## LuCu2 in Imma, orthorhombic
PBEsol + Boltzmann transport results
remark: the same calculation in r2SCAN missed its lab check
electron-phonon resistivity at 673 K along [100]: 29.0 uOhm cm
ρph along the b axis at 673 K: 44.2 uOhm cm
electrical resistivity due to phonon scattering at 673 K, current along c: 58.6 uOhm cm
orientationally averaged phonon-limited resistivity at 673 K: 40.5 uOhm cm